Simulation summary

Task: estimate the DFT-PBEsol result for V_N× (next to 6 Hf) in ScHf3N4 (Pm-3m) (32-atom cell).
Answer: density of states within about 0.4 eV of the Fermi level 0.292 states/eV per atom

Task: estimate the DFT (r2SCAN) result for Hf2MoPtSi2 (Pmn2_1).
Answer: density of states within about 0.4 eV of the Fermi level 0.510 states/eV per atom

Q: What does r2SCAN+SOC give for As substituting for Si in SrRh2SiGe (Cmme) (1 in 6)?
A: The density of states within about 0.4 eV of the Fermi level is 0.514 states/eV per atom.

Task: estimate the DFT (r2SCAN) result for Pt_Rh× in Sc2Rh4Pt2B (I4/mmm) (36-atom cell).
Answer: density of states within about 0.4 eV of the Fermi level 0.607 states/eV per atom

Task: estimate the DFT (r2SCAN) result for Pd4AuCu3 (P4/mmm).
Answer: density of states within about 0.4 eV of the Fermi level 0.775 states/eV per atom

Task: estimate the rev-vdW-DF2 result for LaAl (Cmcm).
Answer: density of states within about 0.4 eV of the Fermi level 0.752 states/eV per atom

Q: What does DFT (LDA) give for V_Au× in NiAuIn4 (P4/mmm) (24-atom cell)?
A: The density of states within about 0.4 eV of the Fermi level is 0.444 states/eV per atom.

Task: estimate the DFT (LDA) result for Ca4Pt3 (R-3m).
Answer: density of states within about 0.4 eV of the Fermi level 0.352 states/eV per atom

Task: estimate the hybrid DFT (HSE06) result for a neutral Cu-on-Al antisite (next to 3 Ag and 9 Al) in Ag3Cu2Al3 (P3m1) (32-atom cell).
Answer: density of states within about 0.4 eV of the Fermi level 0.254 states/eV per atom

Task: estimate the BEEF-vdW result for V_Pd× (site 1 of 3) in Sr2Pd4GeAs3 (P-4m2) (30-atom cell).
Answer: density of states within about 0.4 eV of the Fermi level 0.532 states/eV per atom

Q: What does hybrid DFT (HSE06) give for ZrFe6P4 (P-6m2)?
A: The density of states within about 0.4 eV of the Fermi level is 0.290 states/eV per atom.

Q: What does r2SCAN+SOC give for V_La× in LaMnRuP2 (I-4m2) (25-atom cell)?
A: The density of states within about 0.4 eV of the Fermi level is 0.716 states/eV per atom.

Task: estimate the DFT-PBEsol result for In_Zn in Pd5Zn2Si (Pbam) (1 in 8).
Answer: density of states within about 0.4 eV of the Fermi level 0.298 states/eV per atom

Task: estimate the DFT-PBEsol result for Al_Ir× (11-fold site) in Ir3Al4 (R-3m) (28-atom cell).
Answer: density of states within about 0.4 eV of the Fermi level 0.287 states/eV per atom

Task: estimate the r2SCAN+rVV10 result for SnGe7 (C2/m).
Answer: density of states within about 0.4 eV of the Fermi level 0.034 states/eV per atom

Task: estimate the hybrid DFT (HSE06) result for Ca2MgCu2 (P-3m1).
Answer: density of states within about 0.4 eV of the Fermi level 0.571 states/eV per atom